Simulation summary

| Formula | Space group | Functional | Result |
|---|---|---|---|
| IrMoO6 | R-3 | r2SCAN+U | stabilisation energy of the lowest-energy order found (collinear or non-collinear) with respect to the candidate's own magnetic order 0.0 meV per magnetic atom; noncollinear stabilization energy with the crystal structure held fixed 0.0 meV per magnetic atom; energy gain of noncollinear order over the lowest collinear state 0.0 meV per magnetic atom; energy gain of noncoplanar order over the lowest coplanar or collinear state 0.0 meV per magnetic atom; E_FM − E_min (minimum over collinear and non-collinear orders) 59 meV per magnetic atom; magnetization allowing for noncollinear spins 0.00 T |
| rhombohedral LiMoO₂ | R3̄m, rhombohedral | r2SCAN+U | stabilisation energy of the lowest-energy order found (collinear or non-collinear) with respect to the candidate's own magnetic order 0.0 meV per magnetic atom; noncollinear stabilization energy with the crystal structure held fixed 13.9 meV per magnetic atom; energy gain of noncollinear order over the lowest collinear state 0.0 meV per magnetic atom; energy gain of noncoplanar order over the lowest coplanar or collinear state 0.0 meV per magnetic atom; E_FM − E_min (minimum over collinear and non-collinear orders) 228 meV per magnetic atom; magnetization allowing for noncollinear spins 0.00 T |
| orthorhombic ZnWO₃ | Fddd, orthorhombic | r2SCAN+U | stabilisation energy of the lowest-energy order found (collinear or non-collinear) with respect to the candidate's own magnetic order 0.0 meV per magnetic atom; noncollinear stabilization energy with the crystal structure held fixed 0.0 meV per magnetic atom; energy gain of noncollinear order over the lowest collinear state 0.0 meV per magnetic atom; energy gain of noncoplanar order over the lowest coplanar or collinear state 0.0 meV per magnetic atom; magnetization allowing for noncollinear spins 0.00 T; resultant moment per magnetic site with spin orientations relaxed 0.00 μB |
| hexagonal Lu₂MnO₃(CN₂) | P6̄m2, hexagonal | r2SCAN+rVV10 | stabilisation energy of the lowest-energy order found (collinear or non-collinear) with respect to the candidate's own magnetic order 8.2 meV per magnetic atom; noncollinear stabilization energy with the crystal structure held fixed 8.8 meV per magnetic atom; relative spin angle θ for the closest neighbors that are not collinear 120 °; energy gain of noncollinear order over the lowest collinear state 8.2 meV per magnetic atom; energy gain of noncoplanar order over the lowest coplanar or collinear state 0.0 meV per magnetic atom; E_FM − E_min (minimum over collinear and non-collinear orders) 108 meV per magnetic atom |
| orthorhombic Fe₄O₅ | Cmcm, orthorhombic | r2SCAN+U | stabilisation energy of the lowest-energy order found (collinear or non-collinear) with respect to the candidate's own magnetic order 0.0 meV per magnetic atom; noncollinear stabilization energy with the crystal structure held fixed 0.0 meV per magnetic atom; energy gain of noncollinear order over the lowest collinear state 0.0 meV per magnetic atom; energy gain of noncoplanar order over the lowest coplanar or collinear state 0.0 meV per magnetic atom; E_FM − E_min (minimum over collinear and non-collinear orders) 86 meV per magnetic atom; magnetization allowing for noncollinear spins 0.00 T |
| Bi2Tc2O7 | Ima2 | r²SCAN | stabilisation energy of the lowest-energy order found (collinear or non-collinear) with respect to the candidate's own magnetic order 0.0 meV per magnetic atom; noncollinear stabilization energy with the crystal structure held fixed 0.0 meV per magnetic atom; energy gain of noncollinear order over the lowest collinear state 0.0 meV per magnetic atom; energy gain of noncoplanar order over the lowest coplanar or collinear state 0.0 meV per magnetic atom; E_FM − E_min (minimum over collinear and non-collinear orders) 128 meV per magnetic atom; magnetization allowing for noncollinear spins 0.00 T |
| rhombohedral Fe₃Sb₂O₇Br | R3m, rhombohedral | r2SCAN+U+rVV10 | stabilisation energy of the lowest-energy order found (collinear or non-collinear) with respect to the candidate's own magnetic order 2.9 meV per magnetic atom; noncollinear stabilization energy with the crystal structure held fixed 3.6 meV per magnetic atom; relative spin angle θ for the closest neighbors that are not collinear 122 °; energy gain of noncollinear order over the lowest collinear state 2.4 meV per magnetic atom; energy gain of noncoplanar order over the lowest coplanar or collinear state 0.0 meV per magnetic atom; E_FM − E_min (minimum over collinear and non-collinear orders) 38 meV per magnetic atom |
| triclinic Fe₁₁O₁₂ | P1̄, triclinic | r2SCAN+U | stabilisation energy of the lowest-energy order found (collinear or non-collinear) with respect to the candidate's own magnetic order 0.0 meV per magnetic atom; noncollinear stabilization energy with the crystal structure held fixed 0.0 meV per magnetic atom; energy gain of noncollinear order over the lowest collinear state 0.0 meV per magnetic atom; energy gain of noncoplanar order over the lowest coplanar or collinear state 0.0 meV per magnetic atom; E_FM − E_min (minimum over collinear and non-collinear orders) 52 meV per magnetic atom; magnetization allowing for noncollinear spins 0.00 T |